Simulation summary

A pair made of Nb substituting for Hf and Zr substituting for Hf (Nb_Hf–Zr_Hf) in monoclinic hafnia (charge state +1) was studied in r2SCAN meta-GGA, where its Bader charge of one Hf atom 4.4 Å from the defect center equals 2.65 e and its Bader charge of one Hf atom 4.6 Å from the defect center equals 2.66 e.